First-principles data

At the r2SCAN with HSE06 band edges level, Si at an interstitial site in o-HfO2 [Pca21] (remark: a lower state may be missing; a further charge may be stable) shows a highest stable charge state of 4 e and a lowest stable net charge of -4 e.

At the r2SCAN+rVV10 with HSE06 band edges level, Cr at an interstitial site in GaSb (remark: a lower state may be missing; a further charge may be stable) shows a highest stable charge state of 1 e and a lowest stable net charge of 0.00 e.

According to DD-RSH-CAM, Zn at an interstitial site in bixbyite Sc2O3 (remark: a lower state may be missing; this method missed its lab check) has a highest stable charge state of 2 e and a lowest stable net charge of -2 e.

According to DD-RSH-CAM, Cl on the O site in quartz-type GeO2 (remark: a further charge may be stable; this method missed its lab check) has a highest stable charge state of 1 e and a lowest stable net charge of -1 e.